First-principles data

ordered In$_{0.4}$Al$_{0.6}$P (I$\bar{4}$m2)
functional: PBEsol
mean atomic volume: 22 Å^3/atom

YLaAl2O6 (R-3)
functional: HSE06
calculated min. direct gap: 5.595 eV

ZnW$_4$GeC$_2$ (P$\bar{6}$m2)
functional: TM
density of states N(E) averaged over approximately E$_F$ ± 0.2 eV: 0.450 states/eV per atom

IrLiRb$_2$Cl$_6$ (I4/m)
functional: PBEsol
static dielectric constant ε$_0$: 12